Simulation summary

* Si-I, substitutional tin dopant complexed with a lattice vacancy (Sn<sub>Si</sub>–Vac<sub>Si</sub>), charge 0, spin 1, about D3d symmetry, nucleus: Si with 4 Si at 2.35 to 2.36 Å, 3.89 Å from the atom with the most spin, mean of 12 alike: PBEsol on HSE06 geometries (remark: the ground state is unsure; the isotropic part lacks core polarization) ²⁹Si Fermi contact term -3.02 MHz, anisotropic ²⁹Si hyperfine constant b (A∥ = a + 2b) -1.32 MHz